{"compound": "ZnTe", "space_group": "F-43m", "system": "Re on Zn's site", "method": "r2SCAN+rVV10", "remark": "this charge state isn't settled", "Bader charge on Re for defect charge state q = +2 [e]": 0.45, "Bader charge on Re for defect charge state q = -1 [e]": 0.12, "Bader charge on Re for defect charge state q = -2 [e]": 0.11}
{"compound": "ferroelectric orthorhombic hafnium(IV) oxide", "system": "rhenium incorporated on the hafnium sublattice", "method": "r²SCAN", "Bader charge on Re for defect charge state q = -3 [e]": 0.98}
{"compound": "hexagonal La2O3", "space_group": "P-3m1", "system": "Re on La's site", "method": "r²SCAN", "Bader charge on Re for defect charge state q = -4 [e]": -0.11}